## Au2TlCsI4 (space group I222), in the RbTlAu2I4 lattice
HSE06 results
⟨d_NN⟩: 2.845 Å
⟨d⟩ from the Cs site to its 8 NNs: 3.908 Å

## AlYSi2 (space group P-3m1)
r²SCAN results
bulk modulus K: 85 GPa

## Sn6AuPd3 (space group R-3m)
HSEsol results
V/N: 21.4 Å^3/atom

## MnNb5 (space group Cmmm)
r²SCAN results
V/N: 16.7 Å^3/atom

## CoAl (space group Pnma)
HSE06 results
density of states N(E) averaged over approximately E_F ± 0.2 eV: 0.437 states/eV per atom

## WC-type MoP
r²SCAN results
lattice parameter a: 3.235 Å
length of lattice vector c: 3.181 Å
crystal density: 7.310 g cm⁻³
⟨d_NN⟩: 2.453 Å
minimum first-shell coordination distance d_min of P: 2.453 Å
maximum distance from P to its first-shell neighbors: 2.453 Å
measured: a = 3.223, c = 3.191 Å (WC type), density = 7.34 g/cm³ (hexagonal, 298 K)

## AlCr2ScO6 (space group R3), under uniaxial strain of +0.8% in the [0001] direction
MGGAC results
calculated electronic band gap: 3.02 eV

## InB4N2P3 (space group R3m)
r²SCAN results
density of states N(E) averaged over approximately E_F ± 0.2 eV: 0.113 states/eV per atom

## Al4CuMo5 (space group P4/mmm)
BEEF-vdW results
V/N: 15.2 Å^3/atom

## TiMnF6 (space group R-3)
r²SCAN results
formation energy from the elements: -3.42 eV atom⁻¹

## NbHfS3Te (space group P3m1)
r2SCAN+rVV10 results
remark: doubtful
density of states N(E) averaged over approximately E_F ± 0.2 eV: 0.500 states/eV per atom

## YBO2Se (space group Cmc2_1), under uniaxial strain of +2.4% in the [010] direction
r²SCAN results
elastic strain energy: 1.939 meV per atom
uniaxial normal stress (compression negative): 1.495 GPa

## AuCl3 (space group P2_1/c), strained +1.5% in shear between [001] and [010]
PET-OMAD-S+D3(BJ) (machine-learned potential) results
elastic strain energy: 0.200 meV per atom
shear stress τ: 0.190 GPa

## GaAlPSb (space group P2/m)
PET-OMAD-S (machine-learned potential) results
Voigt–Reuss–Hill shear modulus: 23.02 GPa
Young's modulus (Voigt–Reuss–Hill average): 60.49 GPa
Poisson's ratio (Voigt–Reuss–Hill average): 0.314
theoretical Vickers hardness (H_v, empirical model): 3.476 GPa
polycrystalline longitudinal sound velocity: 4.498 km s⁻¹
shear sound speed (polycrystalline): 2.342 km s⁻¹

## AlAg2 (space group I4/mmm)
r²SCAN results
V/N: 16.3 Å^3/atom

## TaRb3SeTe3 (space group Cm), Cm configuration, 47% heteroatomic pairs
PET-OMat-S (machine-learned potential) results
remark: doubtful: the cells may differ in a second way, such as a distortion that only some of them made, so their differences needn't come from the stated change
total energy with respect to the R3m-ordered phase: 1.074 meV per atom

## Co5Al4 (space group I4/mmm), -4.5% biaxial strain in the (001) plane, other dimensions held
PBEsol results
net magnetization: 0.17 μB per atom

## ZnTe (space group P6_422)
QSGW results
calculated electronic band gap: 1.75 eV
measured: ZnTe (cubic, F-43m): band gap = 2.25 eV (300 K)

## In5FeY (space group P4/mmm)
PET-OMat-S (machine-learned potential) results
remark: not the ground state
lowest zone-center optical phonon frequency (negative if imaginary): 64.18 cm^-1

## Hg2MgSSe2 (space group P-3m1)
r²SCAN results
V/N: 21.9 Å^3/atom

## Co3RuMoTi (space group R3m)
PBEsol+DMFT results
largest long-lived d-shell local moment in the paramagnetic state: 0.319 μ_B
maximum instantaneous local moment of a d shell: 1.823 μ_B
quasiparticle mass enhancement: 1.413

## NbMoAl6 (space group P4/mmm), -3% uniaxial strain along [001]
r²SCAN results
lattice parameter a: 3.835 Å
length of lattice vector c: 8.190 Å
crystal density: 4.834 g cm⁻³
⟨d_NN⟩: 2.712 Å
minimum first-shell coordination distance d_min of Mo: 2.712 Å
maximum distance from Mo to its first-shell neighbors: 2.780 Å

## Al2NbZr3C2 (space group P3m1), (0001)-plane biaxial strain: +2%
MN12-SX results
density of states N(E) averaged over approximately E_F ± 0.2 eV: 0.251 states/eV per atom

## HgMg4O5 (space group C2/m)
SevenNet-0 (machine-learned potential) results
remark: without LO-TO splitting
ω_max(Γ): 545 cm^-1